DFT results

mBEEF run on L10 FeNi (110) surface (space group P4/mmm), 7.0 Å slab finished: electron work function = 4.6 eV
MS-PBEl run on tetragonal CaRuP (100) surface (space group P4/nmm), 12.1 Å slab finished: electron work function = 2.8 eV
PBEsol run on PdAu₄Ag₃, (100) surface slab, t_film ≈ 10 Å, surface ∥ parent {110}_tet, Cd replacing the outermost Ag finished: electron work function = 4.7 eV
PBEsol run on GaAlAsSb (space group Pmm2), (100) surface, 6.3 Å film (remark: doubtful) finished: electron work function = 4.8 eV
PBEsol run on cubic TaPtAl (110) surface (space group F4̄3m), 14.9 Å slab finished: electron work function = 4.4 eV
LDA run on tetragonal Ag₂CuSnSe₄ (100) surface (space group I4̄2m), 8.5 Å slab finished: electron work function = 5.1 eV
PBEsol run on orthorhombic Au₃Cu₂ (001) surface (space group Immm), 7.5 Å slab (remark: doubtful) finished: electron work function = 5.0 eV
BEEF-vdW run on cubic Ca₂PdAu (110) surface (space group Fm3̄m), 12.5 Å slab finished: electron work function = 3.1 eV